Calculated properties

Compound & Symmetry & System & Functional & Remark & Result \\
\hline
polar orthorhombic (Pca21) ZrO$_2$ with 12.5% Ce on the cation sites, the dopants filling adjacent cation planes in turn, normal to the b axis & - & stress: 0, cell: Zr$_{28}$Ce$_4$O$_{64}$, polarization reversal path: lowest found without constraints, formula units switched: 32 & HSE06 on r2SCAN+rVV10 geometries & - & calculated energy gap (at the transition state) 3.93 eV \\
amorphous ternary oxide containing indium and zinc in a mole ratio of 1 to 3 & - & O atom (neighbours Zn at 1.87 Å (which has 3 O), Zn at 2.06 Å (5 O), In at 2.09 Å (5 O), Zn at 2.13 Å (5 O); 2.45 Å from the defect) at an O vacancy (charge +2; the missing O was bonded to 1 In and 3 Zn; nearest metals Zn at 2.0 Å, Zn at 2.3 Å, In at 2.6 Å, Zn at 2.7 Å and Zn at 3.3 Å) & r2SCAN with half a core hole & such values missed their lab check; a learned potential made the glass & shift in the O K-edge absorption threshold with respect to the same atom without the defect -0.01 eV; centre-of-gravity shift of the O K-edge absorption spectrum with respect to the same atom in the defect-free cell 0.14 eV \\
α-quartz silica & No. 154 & magnesium substituting for silicon (Mg$_{Si}$), charge state -1, total spin 1/2, approximate point group C1 & DD-PBE0 on HSE06 geometries & HSE06, which gave the structure, may spread the hole too far & N↑ − N↓ summed over all Mg atoms -0.01 electrons; N↑ − N↓ summed over all O atoms 1.01 electrons; N↑ − N↓ summed over all Si atoms 0.00 electrons \\
electron-impact fragmentation of TiCl$_4$(AsH$_3$) gas into the cation TiCl$_3$(AsH$_3$)⁺ and the atomic anion Cl⁻ & - & - & B2GP-PLYP-D3(BJ)//ωB97X-D3(BJ) & not checked against measurements & 0 K thermochemical threshold energy 7.23 eV \\
free-standing rutile (P42/mnm) TiO$_2$(110) slab with 4 cation layers & - & 4 adsorbed H$_2$O per face in a 2×1 cell (38 Å²) & LDA on r2SCAN+rVV10 geometries & not checked against measurements; some molecules are loosely bound and turn easily; sensitive to the arrangement of H & unsigned vacuum potential jump ΔV$_{vac}$ between opposite faces 0.01 eV \\
CaSn3 & Pm-3m & r2SCAN structure & LAK & the lattice has imaginary phonons at 295 K in one or more functionals & Sharvin conductance per unit area through the (001) plane 0.410 ×10¹⁵ S/m²; Sharvin conductance per unit area through the (110) plane 0.413 ×10¹⁵ S/m²; Sharvin conductance per unit area through the (111) plane 0.407 ×10¹⁵ S/m² \\
beta-gallium oxide & No. 12 & manganese substituting for gallium (Mn$_{Ga}$), most favourable atomic arrangement for each defect charge & r2SCAN meta-GGA & the supercell may bias an open shell's anisotropy; not checked against measurements & lowest eigenvalue of the elastic dipole tensor in charge state 0 (positive for lattice expansion) -0.4 eV; middle principal value of the elastic dipole tensor P$_{ij}$ at q = 0 (positive = expands the crystal) 0.8 eV; elastic dipole tensor, max. principal value (q = 0, > 0 for expansion) 4.8 eV \\
thin melt-quenched Ru cap on face-centered cubic Cu(111) & - & 30 atoms/nm² layer, averaged over 2 samples, 89 Å² surface cell & r2SCAN + Boltzmann transport & this method missed its lab check; a learned potential made the layer; so thin a layer can crystallize, which makes the result depend on the cell & diffuse scattering fraction 1 - p (0 for specular scattering) 0.699; resistivity increase due to surface scattering times film thickness, per surface, for thick films 8.16 μΩ cm nm \\